First-principles data

| compound | space group | case | theory | remark | half-trace of the in-plane stress tensor (compression negative) [GPa] |
|---|---|---|---|---|---|
| titanium orthosilicate | C2 | biaxially strained by +1.5% in the (001) plane | WC | - | 2.289 |
| NiAg2Cu4 | I4mm | -4.5% biaxial strain in the (001) plane | PBEsol | doubtful | -3.500 |
| ScInAlN3 | C2/m | biaxially strained by -2.4% in the (100) plane | LDA | - | -10.63 |
| B2 CoGa | Pm-3m | biaxially strained by -4.5% in the (001) plane | LDA | doubtful | -6.128 |
| Ge7Si3 | R3m | biaxially strained by +3% in the (0001) plane | PBEsol | - | 4.694 |
| tungsten trisulphide | Pm-3m | biaxially strained by -1.2% in the (111) plane | optB88-vdW | - | -1.322 |
| SnMgGe2N4 | Cm | biaxially strained by +2.4% in the (001) plane | PBEsol | - | 4.731 |
| Cs6AuCuO2 | P-6m2 | biaxially strained by +1% in the (0001) plane | PBEsol | doubtful | 0.233 |